When an O atom (bonded to 1 In and 2 Zn; 3.76 Å from the defect) at an O vacancy holding one H (charge +1; as H on metal; the missing O was bonded to 4 Zn; nearest metals Zn at 2.0 Å, Zn at 2.0 Å, Zn at 2.9 Å, Zn at 2.9 Å and Zn at 3.3 Å) in amorphous In-Ga-Zn oxide (In:Ga:Zn = 1:3:6) is calculated with HSE06 on r²SCAN geometries (remark: such values missed their lab check; a learned potential made the glass), the ¹⁷O quadrupole coupling constant (C_Q) is 5.31 MHz.
When an O atom (bonded to 2 In and 1 Ga; 2.99 Å from the defect) at an O vacancy holding one H (charge -1; as H on metal; the missing O was bonded to 3 In and 1 Ga; nearest metals In at 2.1 Å, In at 2.2 Å, Ga at 2.5 Å, In at 2.7 Å and In at 3.6 Å) in amorphous In-Ga oxide (In:Ga = 3:1) is calculated with r2SCAN (remark: such values missed their lab check; a learned potential made the glass; it may ionize in a larger cell; metals trap two of the electrons, and in HSE06 such forms are almost never as stable as charge +1), the ¹⁷O quadrupole coupling constant (C_Q) is 5.66 MHz and the electric field gradient asymmetry parameter is 0.11.
When an O atom (bonded to 2 In and 1 Ga; 3.41 Å from the defect) at an O vacancy with one H 2.3 Å away (charge -1; as H on metal; the missing O was bonded to 1 In and 2 Ga; the metals nearest to the vacant site are Ga at 1.7 Å, In at 1.7 Å, Ga at 2.2 Å, Zn at 3.2 Å and In at 3.2 Å) in amorphous phase of In-Ga-Zn-O with 2:1:1 cation stoichiometry is calculated with LAK on r²SCAN geometries (remark: such values missed their lab check; a learned potential made the glass; it may ionize in a larger cell; metals trap two of the electrons, and in HSE06 such forms are almost never as stable as charge +1; the sign means little, as η is near 1), the ¹⁷O quadrupole coupling constant (C_Q) is -4.31 MHz.
We ran r²SCAN with semicore states on an O atom (bonded to 3 In at 2.10 to 2.18 Å) in amorphous phase of In-Ga-Zn-O with 2:1:2 cation stoichiometry (undefected host, quenched structure no. 5) (remark: such values missed their lab check; a learned potential made the glass) and found that its ¹⁷O quadrupole coupling constant (C_Q) is 3.98 MHz.
When an O atom (bonded to 1 Ga and 2 Zn; 3.33 Å from the defect) at interstitial H (charge -1; as a hydroxyl; nearest metals Ga at 2.4 Å, Zn at 2.5 Å, Ga at 2.7 Å, Zn at 2.8 Å and Ga at 2.9 Å) in a-Ga-Zn-O (cation ratio Ga:Zn = 2:1) is calculated with r2SCAN (remark: such values missed their lab check; a learned potential made the glass; metals trap two of the electrons; includes a lasting rearrangement of the glass), the ¹⁷O quadrupole coupling constant (C_Q) is 4.39 MHz and the electric field gradient asymmetry parameter is 0.75.
We ran LAK on r²SCAN geometries on an O atom (bonded to 3 Ga; 2.79 Å from the defect) at an O vacancy holding one H (charge +1; as H on metal; the missing O was bonded to 3 Ga; nearest metals Ga at 1.9 Å, Ga at 2.0 Å, Ga at 2.1 Å, Ga at 3.0 Å and Ga at 3.5 Å) in a-Ga-Zn-O (cation ratio Ga:Zn = 5:1) (remark: such values missed their lab check; a learned potential made the glass) and found that its ¹⁷O quadrupole coupling constant (C_Q) is 5.02 MHz.
When an O atom (bonded to 1 In and 3 Zn; 3.92 Å from the defect) at interstitial H (charge +1; as a hydroxyl; nearest metals In at 2.7 Å, Zn at 2.7 Å, Zn at 2.8 Å, In at 2.8 Å and In at 2.9 Å) in amorphous phase of In-Ga-Zn-O with 4:1:1 cation stoichiometry is calculated with LAK on r²SCAN geometries (remark: such values missed their lab check; a learned potential made the glass), the ¹⁷O quadrupole coupling constant (C_Q) is 3.32 MHz.
We ran HSE06 on r²SCAN geometries on an O atom (bonded to 1 In and 2 Ga; 3.83 Å from the defect) at an O vacancy (charge +2; the missing O was bonded to 3 In; nearest metals In at 1.8 Å, In at 2.1 Å, In at 2.5 Å, In at 3.3 Å and Ga at 3.3 Å) in a-In-Ga-O (cation ratio In:Ga = 2:1) (remark: such values missed their lab check; a learned potential made the glass; includes a lasting rearrangement of the glass) and found that its ¹⁷O quadrupole coupling constant (C_Q) is 3.21 MHz.
When an O atom (bonded to 2 Ga and 2 Zn; 3.79 Å from the defect) at an O vacancy holding one H (charge +1; as H on metal; the missing O was bonded to 4 Zn; nearest metals Zn at 1.7 Å, Zn at 2.0 Å, Zn at 2.2 Å, Zn at 2.7 Å and Zn at 3.2 Å) in a-Ga-Zn-O (cation ratio Ga:Zn = 1:2) is calculated with r2SCAN (remark: such values missed their lab check; a learned potential made the glass), the ¹⁷O quadrupole coupling constant (C_Q) is -3.37 MHz and the electric field gradient asymmetry parameter is 0.88.
When an O atom (bonded to 4 Zn; 2.78 Å from the defect) at an O vacancy (charge 0; the missing O was bonded to 1 In and 3 Zn; nearest metals Zn at 1.6 Å, Zn at 2.1 Å, Zn at 2.3 Å, In at 2.6 Å and Zn at 3.3 Å) in a-In-Zn-O (cation ratio In:Zn = 1:5) is calculated with HSE06 on r²SCAN geometries (remark: such values missed their lab check; a learned potential made the glass), the ¹⁷O quadrupole coupling constant (C_Q) is 2.19 MHz.
We ran HSE06 on r²SCAN geometries on an O atom (bonded to 1 In, 1 Ga and 2 Zn; 3.58 Å from the defect) at an O vacancy holding one H (charge -1; as H on metal; the missing O was bonded to 2 In and 2 Zn; nearest metals Zn at 1.5 Å, In at 1.7 Å, Zn at 2.1 Å, In at 2.5 Å and In at 3.5 Å) in amorphous phase of In-Ga-Zn-O with 2:1:3 cation stoichiometry (remark: such values missed their lab check; a learned potential made the glass; it may ionize in a larger cell; metals trap two of the electrons, and in HSE06 such forms are almost never as stable as charge +1) and found that its ¹⁷O quadrupole coupling constant (C_Q) is 2.94 MHz.
We ran r²SCAN with semicore states on an O atom (bonded to 3 Ga at 1.82 to 1.97 Å) (the higher in coupling of 2 such) in a-In-Ga-O (cation ratio In:Ga = 1:5) (undefected host, quenched structure no. 7) (remark: such values missed their lab check; a learned potential made the glass) and found that its ¹⁷O quadrupole coupling constant (C_Q) is 4.11 MHz.
We ran r2SCAN on an O atom (bonded to 2 In and 1 Ga; 3.10 Å from the defect) at an O vacancy holding one H (charge -1; as H on metal; the missing O was bonded to 3 In and 1 Zn; nearest metals Zn at 2.1 Å, In at 2.3 Å, In at 2.5 Å, In at 2.5 Å and In at 2.8 Å) in amorphous InGaZnO4 of low density (5.53 g/cm³) (remark: such values missed their lab check; a learned potential made the glass; it may ionize in a larger cell; metals trap two of the electrons, and in HSE06 such forms are almost never as stable as charge +1) and found that its ¹⁷O quadrupole coupling constant (C_Q) is 5.30 MHz and its electric field gradient asymmetry parameter is 0.18.
We ran LAK on r²SCAN geometries on an O atom (bonded to 2 In and 1 Ga; to 2 In, 1 Ga and 1 Zn without the defect; 2.96 Å from the defect) at an O vacancy (charge 0; the missing O was bonded to 3 In and 1 Ga; nearest metals In at 1.7 Å, In at 2.3 Å, Ga at 2.5 Å, Ga at 2.8 Å and In at 2.8 Å) in amorphous phase of In-Ga-Zn-O with 2:3:1 cation stoichiometry (remark: such values missed their lab check; a learned potential made the glass; the sign means little, as η is near 1) and found that its ¹⁷O quadrupole coupling constant (C_Q) is -3.41 MHz.
When an O atom (bonded to 1 Ga and 3 Zn; 3.53 Å from the defect) at interstitial H (charge -1; as a hydroxyl; nearest metals Zn at 2.3 Å, Zn at 2.3 Å, Zn at 2.4 Å, Zn at 2.6 Å and Zn at 2.9 Å) in a-Ga-Zn-O (cation ratio Ga:Zn = 1:5) is calculated with HSE06 on r²SCAN geometries (remark: such values missed their lab check; a learned potential made the glass; it may ionize in a larger cell; metals trap two of the electrons, and in HSE06 such forms are almost never as stable as charge +1; includes a lasting rearrangement of the glass), the ¹⁷O quadrupole coupling constant (C_Q) is -1.39 MHz.
We ran LAK on r²SCAN geometries on an O atom (bonded to 2 In and 1 Ga at 1.79 to 2.12 Å) in amorphous In-Ga oxide (In:Ga = 1:2) (defect-free, quenched sample 3) (remark: such values missed their lab check; a learned potential made the glass; the sign means little, as η is near 1) and found that its ¹⁷O quadrupole coupling constant (C_Q) is -4.60 MHz.
We ran LAK on r²SCAN geometries on an O atom (bonded to 3 Ga at 1.88 to 1.89 Å) in glassy Ga2O3 (undefected host, quenched structure no. 8) (remark: such values missed their lab check; a learned potential made the glass) and found that its ¹⁷O quadrupole coupling constant (C_Q) is 5.96 MHz.
We ran HSE06 on r²SCAN geometries on an O atom (bonded to 3 In; 2.57 Å from the defect) at an O vacancy holding one H (charge +1; as H on metal; the missing O was bonded to 3 In and 1 Zn; nearest metals In at 2.2 Å, In at 2.3 Å, Zn at 2.7 Å, In at 2.7 Å and Zn at 3.6 Å) in amorphous phase of In-Ga-Zn-O with 10:1:1 cation stoichiometry (remark: such values missed their lab check; a learned potential made the glass) and found that its ¹⁷O quadrupole coupling constant (C_Q) is 4.45 MHz.
We ran r2SCAN on an O atom (bonded to 3 In and 1 Ga; 3.58 Å from the defect) at interstitial H (charge -1; as H on metal; nearest metals Ga at 1.5 Å, In at 2.0 Å, In at 2.8 Å, Ga at 3.1 Å and In at 3.5 Å) in amorphous In-Ga oxide (In:Ga = 1:1) (remark: such values missed their lab check; a learned potential made the glass; usually not the lowest form at this charge) and found that its ¹⁷O quadrupole coupling constant (C_Q) is 1.83 MHz and its electric field gradient asymmetry parameter is 0.68.
When an O atom (bonded to 2 Ga and 1 Zn; 3.08 Å from the defect) at an O vacancy holding one H (charge -1; as H on metal; the missing O was bonded to 1 Ga and 2 Zn; nearest metals Ga at 1.7 Å, Zn at 2.0 Å, Zn at 2.3 Å, Zn at 2.8 Å and Ga at 3.6 Å) in a-Ga-Zn-O (cation ratio Ga:Zn = 1:1) is calculated with HSE06 on r²SCAN geometries (remark: such values missed their lab check; a learned potential made the glass; it may ionize in a larger cell; metals trap two of the electrons), the ¹⁷O quadrupole coupling constant (C_Q) is 5.11 MHz.
We ran HSE06 on r²SCAN geometries on an O atom (bonded to 3 In; 1.76 Å from the defect) at interstitial H (charge -1; as a hydroxyl; nearest metals In at 2.4 Å, In at 2.6 Å, In at 2.6 Å, In at 2.9 Å and In at 2.9 Å) in glassy In2O3 (remark: such values missed their lab check; a learned potential made the glass; it may ionize in a larger cell; metals trap two of the electrons, and in HSE06 such forms are almost never as stable as charge +1; includes a lasting rearrangement of the glass) and found that its ¹⁷O quadrupole coupling constant (C_Q) is 5.39 MHz.
When an O atom (bonded to 1 In and 3 Zn; to 4 Zn without the defect; 2.95 Å from the defect) at an O vacancy (charge +2; the missing O was bonded to 1 In and 2 Zn; nearest metals Zn at 2.2 Å, In at 2.2 Å, Zn at 2.2 Å, Zn at 2.5 Å and Zn at 2.8 Å) in a-In-Zn-O (cation ratio In:Zn = 1:3) is calculated with HSE06 on r²SCAN geometries (remark: such values missed their lab check; a learned potential made the glass), the ¹⁷O quadrupole coupling constant (C_Q) is 1.83 MHz.
We ran r2SCAN on an O atom (bonded to 3 Ga; 2.48 Å from the defect) at interstitial H (charge +1; as a hydroxyl; nearest metals Zn at 2.4 Å, Ga at 2.5 Å, Ga at 2.5 Å, In at 2.7 Å and In at 2.8 Å) in amorphous phase of In-Ga-Zn-O with 1:4:1 cation stoichiometry (remark: such values missed their lab check; a learned potential made the glass) and found that its ¹⁷O quadrupole coupling constant (C_Q) is 4.65 MHz and its electric field gradient asymmetry parameter is 0.65.
When an O atom (bonded to 1 In and 3 Zn; 3.22 Å from the defect) at an O vacancy holding one H (charge +1; as H on metal; the missing O was bonded to 3 In and 2 Zn; nearest metals Zn at 1.9 Å, In at 2.1 Å, In at 2.5 Å, In at 2.7 Å and Zn at 2.7 Å) in a-In-Zn-O (cation ratio In:Zn = 1:2) is calculated with LAK on r²SCAN geometries (remark: such values missed their lab check; a learned potential made the glass; the sign means little, as η is near 1), the ¹⁷O quadrupole coupling constant (C_Q) is -2.49 MHz.
We ran r2SCAN on an O atom (bonded to 4 In; 3.68 Å from the defect) at interstitial H (charge +1; as a hydroxyl; nearest metals Zn at 2.4 Å, Zn at 2.5 Å, Zn at 2.5 Å, In at 2.8 Å and Zn at 2.9 Å) in a-In-Zn-O (cation ratio In:Zn = 2:1) (remark: such values missed their lab check; a learned potential made the glass) and found that its ¹⁷O quadrupole coupling constant (C_Q) is 2.65 MHz and its electric field gradient asymmetry parameter is 0.46.
We ran LAK on r²SCAN geometries on an O atom (bonded to 2 In and 2 Ga at 1.84 to 2.23 Å) in amorphous phase of In-Ga-Zn-O with 3:2:1 cation stoichiometry (undefected host, quenched structure no. 6) (remark: such values missed their lab check; a learned potential made the glass) and found that its ¹⁷O quadrupole coupling constant (C_Q) is 2.11 MHz.
We ran LAK on r²SCAN geometries on an O atom (bonded to 1 In, 1 Ga and 1 Zn at 1.81 to 2.08 Å) in amorphous phase of In-Ga-Zn-O with 3:1:1 cation stoichiometry (undefected host, quenched structure no. 6) (remark: such values missed their lab check; a learned potential made the glass) and found that its ¹⁷O quadrupole coupling constant (C_Q) is 4.12 MHz.
We ran r2SCAN on an O atom (bonded to 1 In, 1 Ga and 1 Zn; 3.24 Å from the defect) at interstitial H (charge -1; as H on metal; nearest metals Zn at 1.6 Å, Zn at 1.8 Å, Zn at 2.7 Å, Zn at 3.0 Å and Ga at 3.1 Å) in amorphous phase of In-Ga-Zn-O with 1:1:4 cation stoichiometry (remark: such values missed their lab check; a learned potential made the glass; usually not the lowest form at this charge) and found that its ¹⁷O quadrupole coupling constant (C_Q) is 4.77 MHz and its electric field gradient asymmetry parameter is 0.57.